Crystal	Space group	Method	Remark	Result
LaWB4	No. 55	Boltzmann equation in the hybrid HSE06	k-mesh untested	lattice thermal conductivity anisotropy ratio κ_max/κ_min at 300 K (BTE, HSE06) 2.79; lowest directional lattice thermal conductivity at 300 K from the Boltzmann transport equation with HSE06 19.11 W/m-K; HSE06 lattice thermal conductivity κ_lat at 300 K, averaged over x, y and z 32.8 W/m-K
Gd2HfO5	No. 63	Boltzmann equation in the hybrid HSE06	without scattering by spins	lattice thermal conductivity anisotropy ratio κ_max/κ_min at 300 K (BTE, HSE06) 1.65; smallest eigenvalue of the HSE06 κ_l tensor at 300 K 7.10 W/m-K; HSE06-BTE ⟨κ_l⟩ at 300 K 9.72 W/m-K
Cu2FeSiSe4	No. 121	Boltzmann equation in the hybrid HSE06	without scattering by spins	lattice thermal conductivity anisotropy ratio κ_max/κ_min at 300 K (BTE, HSE06) 1.16; lowest directional lattice thermal conductivity at 300 K from the Boltzmann transport equation with HSE06 4.53 W/m-K; HSE06 lattice thermal conductivity κ_lat at 300 K, averaged over x, y and z 5 W/m-K
Li2CuSb	No. 194	Boltzmann equation in the hybrid HSE06	without scattering by electrons; metallic, and in good metals electrons carry most of the heat; the lattice part leaves out scattering by electrons, so may be too high	lattice thermal conductivity anisotropy ratio κ_max/κ_min at 300 K (BTE, HSE06) 1.79; lowest directional lattice thermal conductivity at 300 K from the Boltzmann transport equation with HSE06 2.67 W/m-K; HSE06-BTE ⟨κ_l⟩ at 300 K 4.08 W/m-K
Zn8TeSe7	F-43m	Boltzmann equation in the hybrid HSE06	-	lattice thermal conductivity anisotropy ratio κ_max/κ_min at 300 K (BTE, HSE06) 1.00; lowest directional lattice thermal conductivity at 300 K from the Boltzmann transport equation with HSE06 12.72 W/m-K; HSE06-BTE average phonon linewidth normalized by frequency at 300 K 0.94 %; HSE06 lattice thermal conductivity κ_lat at 300 K, averaged over x, y and z 12.7 W/m-K
Co2(TeO3)F2	Pnma	Boltzmann equation in the hybrid HSE06	without scattering by spins	lattice thermal conductivity anisotropy ratio κ_max/κ_min at 300 K (BTE, HSE06) 1.80; lowest directional lattice thermal conductivity at 300 K from the Boltzmann transport equation with HSE06 2.57 W/m-K; HSE06 lattice thermal conductivity κ_lat at 300 K, averaged over x, y and z 3.3 W/m-K
Sr3IrO6	No. 14	Boltzmann equation in the hybrid HSE06	without scattering by spins	lattice thermal conductivity anisotropy ratio κ_max/κ_min at 300 K (BTE, HSE06) 1.19; lowest directional lattice thermal conductivity at 300 K from the Boltzmann transport equation with HSE06 1.79 W/m-K; HSE06 lattice thermal conductivity κ_lat at 300 K, averaged over x, y and z 1.95 W/m-K